{"formula": "Rh3Zn", "sg": "Imm2", "xc": "r²SCAN", "longest Zn–neighbour distance in the first coordination sphere [Å]": 2.725}